DFT results

Calculations on Pt3AgSn6 (I4/mmm) with DFT-r2SCAN yield a shear modulus of elasticity of 33 GPa and a Young's modulus (Y) of 90 GPa.